{"compound": "Y3AgIr2", "space_group": "#164", "method": "PBEsol", "polycrystalline P-wave velocity [km/s]": 4.168, "transverse elastic wave velocity in the polycrystal [km/s]": 2.088, "Debye temperature from elastic constants [K]": 255.6}
{"compound": "SrRh2Ge2", "space_group": "#139", "method": "PBEsol", "mean atomic volume [Å3/atom]": 18.6}
{"compound": "Zr2Si (dizirconium silicide)", "space_group": "#140", "method": "WC", "density of states N(E) averaged over approximately EF ± 0.2 eV [states/eV per atom]": 0.505}
{"compound": "CdSe (cadmium selenide)", "space_group": "#194", "method": "PBE", "density of states N(E) averaged over approximately EF ± 0.2 eV [states/eV per atom]": 0.020, "energy relative to wurtzite [meV per atom]": 176.5}